Calculated properties

## MgGaNO in Pca21
DFT-PBEsol results
average volume per atom: 11.8 Å³/atom

## rhombohedral Al2In3N4Sb in R3m
HSE03 results
average volume per atom: 16.4 Å³/atom

## rhombohedral GaZr2N in R-3m
DFT (LDA) results
average volume per atom: 15.4 Å³/atom

## NaLiBe2Sb2 in P-3m1
DFT-HSE06 results
average volume per atom: 19.9 Å³/atom